{"compound": "SnCuRhMn", "space_group": "F-43m, cubic", "method": "r2SCAN", "real part of the dielectric function at 633 nm": 0.88, "absorptive part ε_2 of the complex permittivity for 633 nm light": 14}
{"compound": "MgCa2GeN", "space_group": "P4/mmm, tetragonal", "method": "r2SCAN", "real part of the dielectric function at 633 nm": 7.2, "absorptive part ε_2 of the complex permittivity for 633 nm light": 2.6}
{"compound": "ordered Ba0.5Ca0.5Sn3", "space_group": "P-6m2, hexagonal", "method": "r2SCAN", "real part of the dielectric function at 633 nm": -5.0, "absorptive part ε_2 of the complex permittivity for 633 nm light": 26}
{"compound": "Y2Pt4GaAl3", "space_group": "P-4m2", "method": "r2SCAN", "real part of the dielectric function at 633 nm": -7.7, "absorptive part ε_2 of the complex permittivity for 633 nm light": 15}
{"compound": "Pd4MgY", "space_group": "F-43m, cubic", "method": "r2SCAN", "real part of the dielectric function at 633 nm": -4.8, "absorptive part ε_2 of the complex permittivity for 633 nm light": 20}
{"compound": "Sc7As2Te2", "space_group": "Imm2", "method": "r2SCAN", "real part of the dielectric function at 633 nm": 3.0, "absorptive part ε_2 of the complex permittivity for 633 nm light": 11}
{"compound": "Ru4Al3Ge", "space_group": "Pmmm", "method": "r2SCAN", "real part of the dielectric function at 633 nm": 1.0, "absorptive part ε_2 of the complex permittivity for 633 nm light": 4.0}
{"compound": "Sn2Mg5", "space_group": "Ibam, orthorhombic", "method": "r2SCAN", "real part of the dielectric function at 633 nm": -7.1, "absorptive part ε_2 of the complex permittivity for 633 nm light": 38}
{"compound": "Sr2CaAg3", "space_group": "P-3m1", "method": "r2SCAN", "real part of the dielectric function at 633 nm": -0.10, "absorptive part ε_2 of the complex permittivity for 633 nm light": 8.7}
{"compound": "MoNb2Ti", "space_group": "P4/mmm, tetragonal", "method": "r2SCAN", "real part of the dielectric function at 633 nm": -1.8, "absorptive part ε_2 of the complex permittivity for 633 nm light": 24}
{"compound": "Pt5CdGe", "space_group": "P4/mmm", "method": "r2SCAN", "real part of the dielectric function at 633 nm": -4.5, "absorptive part ε_2 of the complex permittivity for 633 nm light": 26}
{"compound": "WNbZr", "space_group": "Imma, orthorhombic", "method": "r2SCAN", "real part of the dielectric function at 633 nm": 5.0, "absorptive part ε_2 of the complex permittivity for 633 nm light": 34}
{"compound": "ScTh2B6C3", "space_group": "P6/mmm, hexagonal", "method": "r2SCAN", "real part of the dielectric function at 633 nm": 1.2, "absorptive part ε_2 of the complex permittivity for 633 nm light": 11}
{"compound": "Heusler MnNi2Sb", "space_group": "Fm-3m, cubic", "method": "r2SCAN", "real part of the dielectric function at 633 nm": 5.5, "absorptive part ε_2 of the complex permittivity for 633 nm light": 11}
{"compound": "TaW7", "space_group": "Im-3m", "method": "r2SCAN", "real part of the dielectric function at 633 nm": -0.28, "absorptive part ε_2 of the complex permittivity for 633 nm light": 25}
{"compound": "GaNi2Ge", "space_group": "P2_1, monoclinic", "method": "r2SCAN", "real part of the dielectric function at 633 nm": -0.37, "absorptive part ε_2 of the complex permittivity for 633 nm light": 25}
{"compound": "Zr6NbZn", "space_group": "Fmmm", "method": "r2SCAN", "real part of the dielectric function at 633 nm": -7.5, "absorptive part ε_2 of the complex permittivity for 633 nm light": 23}
{"compound": "NiRhCu6", "space_group": "Amm2", "method": "r2SCAN", "real part of the dielectric function at 633 nm": -13, "absorptive part ε_2 of the complex permittivity for 633 nm light": 21}
{"compound": "AuBe5-type Ni5Zr", "space_group": "F-43m, cubic", "method": "r2SCAN", "real part of the dielectric function at 633 nm": -11, "absorptive part ε_2 of the complex permittivity for 633 nm light": 25}
{"compound": "CuMg", "space_group": "R-3m, rhombohedral", "method": "r2SCAN", "real part of the dielectric function at 633 nm": -17, "absorptive part ε_2 of the complex permittivity for 633 nm light": 13}
{"compound": "IrCaGe3", "space_group": "I4mm, tetragonal", "method": "r2SCAN", "real part of the dielectric function at 633 nm": -8.7, "absorptive part ε_2 of the complex permittivity for 633 nm light": 15}
{"compound": "GaAu4Ag2", "space_group": "C2/m, monoclinic", "method": "r2SCAN", "real part of the dielectric function at 633 nm": -18, "absorptive part ε_2 of the complex permittivity for 633 nm light": 13}
{"compound": "Al5Ni2Zr4", "space_group": "P2/m, monoclinic", "method": "r2SCAN", "real part of the dielectric function at 633 nm": 1.9, "absorptive part ε_2 of the complex permittivity for 633 nm light": 24}
{"compound": "Al3PtIrNiZr3", "space_group": "P-6, hexagonal", "method": "r2SCAN", "real part of the dielectric function at 633 nm": 5.9, "absorptive part ε_2 of the complex permittivity for 633 nm light": 25}
{"compound": "PdSrGe", "space_group": "P2_13, cubic", "method": "r2SCAN", "real part of the dielectric function at 633 nm": 0.19, "absorptive part ε_2 of the complex permittivity for 633 nm light": 16}
{"compound": "FeMgSr2O6", "space_group": "Fm-3m, cubic", "method": "r2SCAN+U", "real part of the dielectric function at 633 nm": 8.5, "absorptive part ε_2 of the complex permittivity for 633 nm light": 0.65}
{"compound": "Ga2ScGe", "space_group": "P4/mmm, tetragonal", "method": "r2SCAN", "real part of the dielectric function at 633 nm": -12, "absorptive part ε_2 of the complex permittivity for 633 nm light": 27}
{"compound": "Cu2MgSi2", "space_group": "I4/mmm, tetragonal", "method": "r2SCAN", "real part of the dielectric function at 633 nm": 5.4, "absorptive part ε_2 of the complex permittivity for 633 nm light": 12}
{"compound": "ScZrRhCu", "space_group": "F-43m", "method": "r2SCAN", "real part of the dielectric function at 633 nm": -1.6, "absorptive part ε_2 of the complex permittivity for 633 nm light": 11}
{"compound": "LiMgPdSn-type GaNiCoMn", "method": "r2SCAN", "real part of the dielectric function at 633 nm": 9.8, "absorptive part ε_2 of the complex permittivity for 633 nm light": 24}
{"compound": "ZnNi4La2As3", "space_group": "P-4m2, tetragonal", "method": "r2SCAN", "real part of the dielectric function at 633 nm": 2.4, "absorptive part ε_2 of the complex permittivity for 633 nm light": 12}
{"compound": "IrPd3B2", "space_group": "Pm", "method": "r2SCAN", "real part of the dielectric function at 633 nm": 1.4, "absorptive part ε_2 of the complex permittivity for 633 nm light": 18}